Formula; Symmetry; Case; Method; Surface energy [J/m²]
orthorhombic Cu2SiTe3(010) surface; Fdd2, no. 43; thickness t = 12.5 Å; PET-OMat-S+D3(BJ) (machine-learned potential); 0.55